1. Hf(CH3O)(MeCp)2 adsorbed on Si-terminated HfSi(210) (axes b < c < a): rev-vdW-DF2 d(Hf_ads–Si_surf), shortest 2.69 Å, nearest-neighbour distance from adsorbate Hf to surface Hf 3.42 Å, d(O_ads–Hf_surf), shortest 2.15 Å, max. Hf-C bond length (adsorbate) 2.57 Å, largest C-C bond length inside the adsorbate 1.50 Å, d_Hf–O of the adsorbed species 2.11 Å